Calculated properties

compound & case & functional & remark & result \\
\hline
amorphous SiO2 with 4.1 OH per nm² & reaction MoOF4 → MoOF3* + F* at a full inhibitor layer of acetic acid (bound by AcOH + OH* → C2H3O2* + H2O; 3.4 per nm²), less one molecule per cell,, 1.45 nm² cell, gas at 10 Pa & transition-state theory on optB88-vdW//r2SCAN+rVV10 & not checked against measurements; one patch of a glass that a learned potential made; the slab has a lower form; with estimated vibrations & log10[k(400 °C)/s⁻¹] for the adsorbed precursor state reacting 2.0 \\
NH$_{2}$/NH-terminated amorphous Si$_{3}$N$_{4}$ (4.3 NH$_{2}$/nm², 4.3 NH/nm²) & reaction [C5H7O2]* + Hf(OiPr)4 → OiPr* + [C5H7O2]Hf(OiPr)3 (Hf(OiPr)4 = tetraisopropoxohafnium) at a full inhibitor layer of acetylacetone (enol) (bound by Hacac + NH2* → C5H7O2* + NH3; 3.4 per nm²), less one molecule per cell,, 1.16 nm² cell, gas at 10 Pa & transition-state theory on optB88-vdW//r2SCAN+rVV10 & not checked against measurements; crowded by its periodic images; its edge-sharing tetrahedra may be unusually reactive; one patch of a glass that a learned potential made; the slab has a lower form; with estimated vibrations & log10[k(250 °C)/s⁻¹] for the adsorbed precursor state reacting -14.8 \\
amorphous Al$_{2}$O$_{3}$ with 7.2 OH per 100 Å² of surface & reaction Mo(CO)6 → Mo(CO)5* + CO at a full inhibitor layer of methanesulfonic acid (bound by MeSO3H + OH* → CH3SO3* + H2O; 3.6 per nm²), 1.11 nm² cell, gas at 10 Pa & transition-state theory on HSE06-D3(BJ)//r2SCAN+rVV10 & not checked against measurements; an unconfirmed saddle; one patch of a glass that a learned potential made; the slab has a lower form; with estimated vibrations & log10[k(250 °C)/s⁻¹] for the adsorbed precursor state reacting -14.8 \\
pristine W(110) & reaction HfCp(NMe2)3 → Hf(C5H5)(NMe2)2* + NMe2* (HfCp(NMe2)3 = (cyclopentadienyl)tris(dimethylamido)hafnium) at a full inhibitor layer of benzaldehyde (bound by benzaldehyde → C7H5O* + ½ H2; 2.0 per nm²), 1.48 nm² cell, gas at 10 Pa & transition-state theory on optB88-vdW//r2SCAN+rVV10 & not checked against measurements; from a constrained structure, not a true saddle; the inhibitors move aside, over an unknown barrier; with estimated vibrations & log10[k(250 °C)/s⁻¹] for the adsorbed precursor state reacting -21.4 \\
pristine Ru(0001) & reaction Hf(NMe2)4 → Hf(NMe2)3* + NMe2* (Hf(NMe2)4 = tetrakis(dimethylamido)hafnium) at a full inhibitor layer of HCOOH (bound by HCOOH → CHO2* + ½ H2; 7.6 per nm²), 1.57 nm² cell, gas at 10 Pa & transition-state theory on optB88-vdW//r2SCAN+rVV10 & not checked against measurements; from a constrained structure, not a true saddle; the inhibitors move aside, over an unknown barrier; with estimated vibrations & log10[k(250 °C)/s⁻¹] for the adsorbed precursor state reacting -39.1 \\
bare TiN(100) slab & reaction Mo(PhEt)2 → Mo(PhEt)* + PhEt* (Mo(PhEt)2 = bis(ethylbenzene)molybdenum) at a full inhibitor layer of butanethiol (bound by BuSH → C4H9S* + ½ H2; 5.6 per nm²), 1.78 nm² cell, gas at 10 Pa & transition-state theory on rev-vdW-DF2//r2SCAN+rVV10 & not checked against measurements; a structure isn't fully relaxed; from a constrained structure, not a true saddle; its electronic state is in doubt; the inhibitors move aside, over an unknown barrier; the reference layer relaxed to a lower form; with estimated vibrations & log10[k(250 °C)/s⁻¹] for the adsorbed precursor state reacting -83.5 \\
amorphous HfO$_{2}$ with 6.7 OH per 100 Å² of surface & reaction [C4H10N]* + HfCl4 → Cl* + [C4H10N]HfCl3 at a full inhibitor layer of butylamine (bound by BuNH2 + OH* → C4H10N* + H2O; 4.2 per nm²), 1.19 nm² cell, gas at 10 Pa & transition-state theory on ωB97M-V//r2SCAN+rVV10 & not checked against measurements; one patch of a glass that a learned potential made; with estimated vibrations & log10[k(250 °C)/s⁻¹] for the adsorbed precursor state reacting 4.8 \\
pristine Cu(111) & reaction [C6H5S]* + Ru(EtCp)2 → EtCp* + [C6H5S]Ru(EtCp) (Ru(EtCp)2 = bis(ethylcyclopentadienyl)ruthenium) at a full inhibitor layer of benzenethiol (bound by PhSH → C6H5S* + ½ H2; 5.4 per nm²), less one molecule per cell,, 1.48 nm² cell, gas at 10 Pa & transition-state theory on rev-vdW-DF2//r2SCAN+rVV10 & not checked against measurements; a higher saddle may lie on the way; an inhibitor lifts off the surface, over an unknown barrier; from a constrained structure, not a true saddle; with estimated vibrations & log10[k(250 °C)/s⁻¹] for the adsorbed precursor state reacting -17.2 \\